DFT results

bilayer of PtSSe (S-Pt-Se from the bottom) on PtSSe (Se-Pt-S from the bottom) with its upper layer shifted 5/12 of the cell's long diagonal from AcB BaC stacking, sites lettered from the bottom, anions in capitals, AcB CbA is at 1/3 / r²SCAN+rVV10 (remark: not checked against measurements) / energy relative to AcB CbA stacking 7.25 meV per unit cell / interlayer spacing between the facing atomic planes 3.034 Å
bilayer of HfSSe (S-Hf-Se from the bottom) on HfSSe (Se-Hf-S from the bottom) in AcB AcB stacking, stacking notation starts at the bottom, capitals mark anions / r²SCAN+rVV10 (remark: not checked against measurements) / energy relative to AcB CbA stacking -19.66 meV per unit cell / interlayer spacing between the facing atomic planes 3.025 Å / interlayer shear mode of rigid layers 14.9 cm-1 / interlayer breathing mode of rigid layers 29.5 cm-1
bilayer of SnSSe (S-Sn-Se from the bottom) on SnSSe (Se-Sn-S from the bottom) in AcB AcB stacking, stacking notation starts at the bottom, capitals mark anions / r²SCAN+rVV10 (remark: not checked against measurements) / energy relative to AcB CbA stacking -13.11 meV per unit cell / interlayer spacing between the facing atomic planes 2.977 Å / interlayer shear mode of rigid layers 18.8 cm-1 / interlayer breathing mode of rigid layers 28.2 cm-1